formula & symmetry & case & theory & result \\
\hline
K$_2$NiF$_6$(110) surface & Fm-3m & 8.6 Å thin film & r2SCAN+rVV10 & IP 8.6 eV \\
ZrMoSi(100) surface & Pnma & 3.5 Å thin film & HSE06 & work function 3.0 eV \\
Ni$_2$CuAl$_4$(11-20) surface & R-3m & 4.1 Å thin film & GGA-PBEsol & work function 4.7 eV \\
Ti$_4$MoN$_4$(100) surface & I4/m & 6.6 Å thin film & HSE06 & theoretical band-gap energy 0.0 eV \\